{"compound": "BiCuOS", "space_group": "P4/nmm, tetragonal", "method": "r2SCAN+rVV10", "incompressibility [GPa]": 101}
{"compound": "CuSn₂Sb₃", "space_group": "I4̄m2, tetragonal", "method": "r2SCAN+rVV10", "incompressibility [GPa]": 51}
{"compound": "HoU₂Ni₉", "space_group": "R3̄m, rhombohedral", "method": "r2SCAN meta-GGA", "incompressibility [GPa]": 162}
{"compound": "W₆Fe₇", "space_group": "R3̄m, rhombohedral", "method": "r2SCAN meta-GGA", "incompressibility [GPa]": 218}
{"compound": "Mg₃Pt₄Al", "space_group": "P4/mmm, tetragonal", "method": "r2SCAN meta-GGA", "incompressibility [GPa]": 148}
{"compound": "NiCd", "space_group": "Fd3̄m, cubic", "method": "r2SCAN meta-GGA", "incompressibility [GPa]": 106}
{"compound": "orthorhombic GdNiO₃", "method": "r2SCAN+U", "incompressibility [GPa]": 184}
{"compound": "Y₂MnSi₂", "space_group": "C2/m, monoclinic", "method": "r2SCAN meta-GGA", "incompressibility [GPa]": 88}